With r2SCAN ΔSCF, we obtain for an In atom (neighbours O at 2.04, 2.06, 2.09 and 2.10 Å; nearest metal In at 3.29 Å; 2.84 Å from the defect) at interstitial H (charge +1; as a hydroxyl; nearest metals In at 2.7 Å, In at 2.8 Å, In at 3.1 Å, In at 3.2 Å and In at 3.2 Å) in a-In2O3 (remark: not checked against measurements; a learned potential made the glass; includes a lasting rearrangement of the glass; without the cell's charged background, about 0.2 eV higher per unit of positive charge) an In 3d BE shift vs. mean In BE of the defect-free film of 0.86 eV.

Calculations on an In atom (with a share of the trapped electrons; neighbours O at 2.07, 2.22, 2.23 and 2.34 Å; H at 1.70 Å; nearest metal Ga at 2.88 Å; 1.7 Å from the defect) at an O vacancy holding one H (charge -1; as H on metal; the missing O was bonded to 4 In; nearest metals Ga at 1.6 Å, In at 2.2 Å, In at 2.3 Å, In at 2.6 Å and In at 3.7 Å) in amorphous InGaO_x (In/Ga = 3/1) with LAK ΔSCF on r2SCAN geometries (remark: not checked against measurements; a learned potential made the glass; it may ionize in a larger cell; metals trap two of the electrons, and in HSE06 such forms are almost never as stable as charge +1; without the cell's charged background, about 0.2 eV higher per unit of positive charge) yield an In 3d BE shift vs. mean In BE of the defect-free film of 0.23 eV.

Calculations on a vacancy on the In sublattice in zinc-blende indium(III) phosphide (F-43m) (charge -3, atom: In with 4 P at 2.52 to 2.60 Å, 4.0 Å from the defect) with PBEsol ΔSCF on r2SCAN geometries (remark: such values missed their lab check, which had only other elements; one k-point can split like atoms by about 0.3 eV) yield an In 3d core-level shift (CLS) referenced to the ideal bulk crystal of -0.81 eV.

Calculations on an In atom (with a share of the trapped electrons; neighbours O at 2.12, 2.13 and 2.28 Å; nearest metal Zn at 2.59 Å; 2.67 Å from the defect) at interstitial H (charge -1; as a hydroxyl; nearest metals In at 2.6 Å, Zn at 2.6 Å, In at 2.7 Å, Zn at 2.7 Å and In at 2.8 Å) in In-Ga-Zn oxide (amorphous, 5:1:6 metal atomic ratio) with r2SCAN ΔSCF (remark: not checked against measurements; a learned potential made the glass; the structure isn't a minimum in HSE06; it may ionize in a larger cell; metals trap two of the electrons, and in HSE06 such forms are almost never as stable as charge +1; without the cell's charged background, about 0.2 eV higher per unit of positive charge) yield an In 3d BE shift vs. mean In BE of the defect-free film of -0.35 eV.

Calculations on an In atom (neighbours O at 2.03, 2.12, 2.25, 2.26 and 2.59 Å; H at 1.96 Å; nearest metal Ga at 2.95 Å; 1.96 Å from the defect) at an O vacancy holding two H (charge +2; as one H on metal and a hydroxyl; the missing O was bonded to 2 In and 1 Zn; nearest metals In at 2.0 Å, In at 2.1 Å, Zn at 2.3 Å, In at 3.2 Å and Zn at 3.3 Å) in In-Ga-Zn oxide (amorphous, 5:1:3 metal atomic ratio) with r2SCAN ΔSCF (remark: not checked against measurements; a learned potential made the glass; without the cell's charged background, about 0.2 eV higher per unit of positive charge) yield an In 3d BE shift vs. mean In BE of the defect-free film of 0.72 eV.

With HSE06 ΔSCF on r2SCAN geometries, we obtain for an In atom (neighbours O at 2.04, 2.07, 2.10 and 2.31 Å; H at 1.89 Å; nearest metal In at 3.19 Å; 1.89 Å from the defect) at an O vacancy holding two H (charge 0; as two H on metals; the missing O was bonded to 2 In, 1 Ga and 1 Zn; nearest metals Ga at 2.2 Å, Zn at 2.2 Å, In at 2.2 Å, In at 2.3 Å and In at 3.6 Å) in In-Ga-Zn oxide (amorphous, 10:1:1 metal atomic ratio) (remark: not checked against measurements; a learned potential made the glass) an In 3d BE shift vs. mean In BE of the defect-free film of -0.24 eV.

Calculations on an In atom (neighbours O at 2.16, 2.17, 2.17 and 2.23 Å; H at 1.76 Å; nearest metal Zn at 3.05 Å; 1.76 Å from the defect) at an O vacancy holding two H (charge +2; as one H on metal and a hydroxyl; the missing O was bonded to 3 In; nearest metals In at 2.1 Å, In at 2.2 Å, In at 2.9 Å, Zn at 3.5 Å and In at 3.6 Å) in amorphous InZnO_x (In/Zn = 1/5) with r2SCAN ΔSCF (remark: not checked against measurements; a learned potential made the glass; without the cell's charged background, about 0.2 eV higher per unit of positive charge) yield an In 3d BE shift vs. mean In BE of the defect-free film of 0.15 eV.

With r2SCAN ΔSCF, we obtain for an In atom (neighbours O at 2.05, 2.08, 2.11, 2.19 and 2.33 Å; nearest metal In at 3.17 Å; 2.08 Å from the defect) at an O vacancy (charge +2; the missing O was bonded to 1 In and 2 Ga; nearest metals Ga at 2.0 Å, In at 2.1 Å, Ga at 2.3 Å, Zn at 2.7 Å and In at 3.4 Å) in In-Ga-Zn oxide (amorphous, 3:1:1 metal atomic ratio) (remark: not checked against measurements; a learned potential made the glass; without the cell's charged background, about 0.2 eV higher per unit of positive charge) an In 3d BE shift vs. mean In BE of the defect-free film of 0.36 eV.

With r2SCAN ΔSCF, we obtain for an In atom (neighbours O at 2.09, 2.14, 2.16, 2.16, 2.29 and 2.33 Å; nearest metal Zn at 2.99 Å) in In-Ga-Zn oxide (amorphous, 4:2:3 metal atomic ratio) (pristine, quenched model 3) (remark: not checked against measurements; a learned potential made the glass) an In 3d BE shift vs. mean In BE of the defect-free film of -0.41 eV.

Calculations on an In atom (bonded to 3 As at 2.68 to 2.75 Å and 1 In at 3.07 Å; 2.1 Å from the defect's centre; 6.8 Å into the In0.5Ga0.5As from the interface) at an As vacancy (charge +1; 7.9 Å into the In0.5Ga0.5As from the interface) in a stack of Al2O3 on cation-terminated In0.5Ga0.5As(001) with r2SCAN ΔSCF on HSE06 geometries (remark: atoms' shifts narrowly missed their lab check; one small model of the interface; the alloy is an ordered stand-in) yield a change in the same atom's In 3d binding energy on introducing the defect of 0.15 eV.

Calculations on an In atom (with a share of the trapped electrons; neighbours O at 2.08, 2.28, 2.32 and 2.46 Å; nearest metal Zn at 2.61 Å; 3.8 Å from the defect) at interstitial H (charge -1; as a hydroxyl; nearest metals Zn at 2.4 Å, In at 2.7 Å, In at 2.8 Å, Ga at 2.9 Å and In at 3.1 Å) in amorphous In-Ga-Zn oxide (In:Ga:Zn = 2:2:1) with LAK ΔSCF on r2SCAN geometries (remark: not checked against measurements; a learned potential made the glass; metals trap two of the electrons, and in HSE06 such forms are almost never as stable as charge +1; without the cell's charged background, about 0.2 eV higher per unit of positive charge) yield an In 3d BE shift vs. mean In BE of the defect-free film of -0.49 eV.

Calculations on an In atom (with a share of the trapped electrons; neighbours O at 2.12, 2.23, 2.25 and 2.41 Å; nearest metal Zn at 2.58 Å; 1.67 Å from the defect) at an O vacancy (charge 0; the missing O was bonded to 1 In, 1 Ga and 1 Zn; nearest metals In at 1.7 Å, Zn at 2.0 Å, Ga at 2.1 Å, Zn at 2.8 Å and Ga at 3.1 Å) in amorphous InGaZnO4 cooled from the melt at 3 K/ps with HSE06 ΔSCF on r2SCAN geometries (remark: not checked against measurements; a learned potential made the glass; it may ionize in a larger cell) yield an In 3d BE shift vs. mean In BE of the defect-free film of -0.79 eV.